Calculated properties

Q: What does RPBE ΔSCF on r2SCAN+rVV10 geometries give for a surface Ta atom (bonded to 5 N and H, and to C of the adsorbate; 0.6 Å below the adsorbate-free surface's top heavy atom) beside intact adsorbed AlMe2(OiPr) on bare cubic TaN(100), distorted (coverage 0.65 per nm²) (remark: its lab check passed, but had no case like this; the thin slab distorts; the surface is metastable, as it has a lower form; the slab is probably too thin, so it may be 0.4 eV off)?
A: The core-level Ta 4f7/2 binding-energy shift (relative to the substrate's own line) is -0.18 eV.